{"compound": "bcc W(110) with 7.9 F atoms per nm², deposited at random and annealed", "system": "mean of 2 samples, 114 Å² surface cell", "method": "r²SCAN", "d_W-F (mean, added atom–substrate bonds) [angstrom]": 2.16}